Calculated properties

Formula; Symmetry; Theory; Result
rhombohedral Cd2KMn2P3; R3m; a learned potential, which relaxed it where DFT didn't; "MLIP equilibrium volume V0 22.65 A^3/atom; formation energy E_f from a purely MLIP-based relaxation -0.329 eV atom⁻¹; energy above hull after MLIP-only relaxation 121 meV atom⁻¹"
monoclinic AgCaO4Sb; P2/m; a learned potential, which relaxed it where DFT didn't; "MLIP equilibrium volume V0 12.98 A^3/atom; formation energy E_f from a purely MLIP-based relaxation -1.858 eV atom⁻¹; energy above hull after MLIP-only relaxation 99 meV atom⁻¹"
monoclinic CrNa4Se5; P2/m; a learned potential, which relaxed it where DFT didn't; "MLIP equilibrium volume V0 23.66 A^3/atom; formation energy E_f from a purely MLIP-based relaxation -0.924 eV atom⁻¹; energy above hull after MLIP-only relaxation 80 meV atom⁻¹"
tetragonal CuHfPt2; P4/mmm; a learned potential, which relaxed it where DFT didn't; "MLIP equilibrium volume V0 15.33 A^3/atom; formation energy E_f from a purely MLIP-based relaxation -0.753 eV atom⁻¹; energy above hull after MLIP-only relaxation 144 meV atom⁻¹"
monoclinic H4O3Rb2; Pm; a learned potential, which relaxed it where DFT didn't; "MLIP equilibrium volume V0 13.02 A^3/atom; formation energy E_f from a purely MLIP-based relaxation -1.359 eV atom⁻¹; energy above hull after MLIP-only relaxation 39 meV atom⁻¹"
monoclinic CdNa2Se2; Cc; a learned potential, which relaxed it where DFT didn't; "MLIP equilibrium volume V0 25.50 A^3/atom; formation energy E_f from a purely MLIP-based relaxation -1.048 eV atom⁻¹; energy above hull after MLIP-only relaxation 29 meV atom⁻¹"
rhombohedral InS4ZnZr2; R-3m; the learned potential PET-MAD, at its own relaxed structure and not DFT's; "MLIP equilibrium volume V0 20.27 A^3/atom; formation energy E_f from a purely MLIP-based relaxation -1.216 eV atom⁻¹; energy above hull after MLIP-only relaxation 193 meV atom⁻¹"
La2In3; P4/mbm; the learned potential PET-MAD, at its own relaxed structure and not DFT's; "MLIP equilibrium volume V0 29.27 A^3/atom; formation energy E_f from a purely MLIP-based relaxation -0.651 eV atom⁻¹; energy above hull after MLIP-only relaxation 35 meV atom⁻¹"
rhombohedral Mo3O14P2; R32; a learned potential, which relaxed it where DFT didn't; "MLIP equilibrium volume V0 13.40 A^3/atom; formation energy E_f from a purely MLIP-based relaxation -2.049 eV atom⁻¹; energy above hull after MLIP-only relaxation 84 meV atom⁻¹"
orthorhombic Cu5Mg2O8; Immm; a learned potential, which relaxed it where DFT didn't; "MLIP equilibrium volume V0 12.34 A^3/atom; formation energy E_f from a purely MLIP-based relaxation -1.180 eV atom⁻¹; energy above hull after MLIP-only relaxation 165 meV atom⁻¹"
LiNi2H3; C2/m; a learned potential, which relaxed it where DFT didn't; "MLIP equilibrium volume V0 6.49 A^3/atom; formation energy E_f from a purely MLIP-based relaxation -0.171 eV atom⁻¹; energy above hull after MLIP-only relaxation 28 meV atom⁻¹"
NaYSn; Pnma; a learned potential, which relaxed it where DFT didn't; MLIP equilibrium volume V0 28.13 A^3/atom
Ta3O5Cl5; Cm; the learned potential PET-MAD, at its own relaxed structure and not DFT's; "MLIP equilibrium volume V0 22.33 A^3/atom; formation energy E_f from a purely MLIP-based relaxation -2.337 eV atom⁻¹; energy above hull after MLIP-only relaxation 79 meV atom⁻¹"
tetragonal B4NaPt4; I4/m; the learned potential PET-MAD, at its own relaxed structure and not DFT's; "MLIP equilibrium volume V0 13.33 A^3/atom; formation energy E_f from a purely MLIP-based relaxation -0.276 eV atom⁻¹; energy above hull after MLIP-only relaxation 79 meV atom⁻¹"
RhH3; Immm; a learned potential, which relaxed it where DFT didn't; "MLIP equilibrium volume V0 6.54 A^3/atom; formation energy E_f from a purely MLIP-based relaxation 0.099 eV atom⁻¹; energy above hull after MLIP-only relaxation 109 meV atom⁻¹"
KGdPt6As; F-43m; the learned potential PET-OMATPES, at its own relaxed structure and not DFT's; "MLIP equilibrium volume V0 18.66 A^3/atom; formation energy E_f from a purely MLIP-based relaxation -0.470 eV atom⁻¹; energy above hull after MLIP-only relaxation 253 meV atom⁻¹"
hexagonal Al3Pt5; P63/mcm; a learned potential, which relaxed it where DFT didn't; "MLIP equilibrium volume V0 14.61 A^3/atom; formation energy E_f from a purely MLIP-based relaxation -0.757 eV atom⁻¹; energy above hull after MLIP-only relaxation 166 meV atom⁻¹"
hexagonal GePt3Sr2; P63/mmc; a learned potential, which relaxed it where DFT didn't; "MLIP equilibrium volume V0 19.53 A^3/atom; formation energy E_f from a purely MLIP-based relaxation -0.756 eV atom⁻¹; energy above hull after MLIP-only relaxation 91 meV atom⁻¹"
trigonal BeCl4Na2; P-3m1; a learned potential, which relaxed it where DFT didn't; "MLIP equilibrium volume V0 22.71 A^3/atom; formation energy E_f from a purely MLIP-based relaxation -1.907 eV atom⁻¹; energy above hull after MLIP-only relaxation 67 meV atom⁻¹"
orthorhombic Li4S4Sn; Cmcm; a learned potential, which relaxed it where DFT didn't; "MLIP equilibrium volume V0 19.51 A^3/atom; formation energy E_f from a purely MLIP-based relaxation -1.242 eV atom⁻¹; energy above hull after MLIP-only relaxation 7 meV atom⁻¹"
monoclinic Mn5Na6Te8; C2; a learned potential, which relaxed it where DFT didn't; "MLIP equilibrium volume V0 30.88 A^3/atom; formation energy E_f from a purely MLIP-based relaxation -0.794 eV atom⁻¹; energy above hull after MLIP-only relaxation 51 meV atom⁻¹"
hexagonal Cd5Li3Sc6Si4; P-62m; the learned potential PET-MAD, at its own relaxed structure and not DFT's; "MLIP equilibrium volume V0 18.92 A^3/atom; formation energy E_f from a purely MLIP-based relaxation -0.471 eV atom⁻¹; energy above hull after MLIP-only relaxation 101 meV atom⁻¹"
triclinic F2OP; P-1; a learned potential, which relaxed it where DFT didn't; "MLIP equilibrium volume V0 15.35 A^3/atom; formation energy E_f from a purely MLIP-based relaxation -2.475 eV atom⁻¹; energy above hull after MLIP-only relaxation 36 meV atom⁻¹"
hexagonal Cs2Fe3Sb10Ti3; P6/mmm; the learned potential PET-OMATPES, at its own relaxed structure and not DFT's; "MLIP equilibrium volume V0 29.08 A^3/atom; formation energy E_f from a purely MLIP-based relaxation -0.289 eV atom⁻¹; energy above hull after MLIP-only relaxation 73 meV atom⁻¹"
La2Ti3Si2O13; P1; a learned potential, which relaxed it where DFT didn't; "MLIP equilibrium volume V0 12.08 A^3/atom; formation energy E_f from a purely MLIP-based relaxation -3.388 eV atom⁻¹; energy above hull after MLIP-only relaxation 77 meV atom⁻¹"
triclinic Li3Lu3O12Te2; P1; a learned potential, which relaxed it where DFT didn't; "MLIP equilibrium volume V0 11.48 A^3/atom; formation energy E_f from a purely MLIP-based relaxation -2.582 eV atom⁻¹; energy above hull after MLIP-only relaxation 72 meV atom⁻¹"
trigonal B2Gd3Ir10Ni3; P3m1; a learned potential, which relaxed it where DFT didn't; "MLIP equilibrium volume V0 15.21 A^3/atom; formation energy E_f from a purely MLIP-based relaxation -0.462 eV atom⁻¹; energy above hull after MLIP-only relaxation 54 meV atom⁻¹"
cubic AuBa2; Fm-3m; the learned potential PET-MAD, at its own relaxed structure and not DFT's; "MLIP equilibrium volume V0 41.70 A^3/atom; formation energy E_f from a purely MLIP-based relaxation -0.591 eV atom⁻¹; energy above hull after MLIP-only relaxation 9 meV atom⁻¹"
hexagonal Cs3P5Pd7; P-6; the learned potential PET-MAD, at its own relaxed structure and not DFT's; "MLIP equilibrium volume V0 27.77 A^3/atom; formation energy E_f from a purely MLIP-based relaxation -0.500 eV atom⁻¹; energy above hull after MLIP-only relaxation 95 meV atom⁻¹"
rhombohedral Al2O6SrTh; R32; the learned potential PET-MAD, at its own relaxed structure and not DFT's; "MLIP equilibrium volume V0 10.67 A^3/atom; formation energy E_f from a purely MLIP-based relaxation -3.555 eV atom⁻¹; energy above hull after MLIP-only relaxation 26 meV atom⁻¹"
tetragonal Lu2O6Se; I-42m; a learned potential, which relaxed it where DFT didn't; "MLIP equilibrium volume V0 12.66 A^3/atom; formation energy E_f from a purely MLIP-based relaxation -2.594 eV atom⁻¹; energy above hull after MLIP-only relaxation 55 meV atom⁻¹"
orthorhombic MnO2Rb; Pmmn; a learned potential, which relaxed it where DFT didn't; "MLIP equilibrium volume V0 14.25 A^3/atom; formation energy E_f from a purely MLIP-based relaxation -1.867 eV atom⁻¹; energy above hull after MLIP-only relaxation 80 meV atom⁻¹"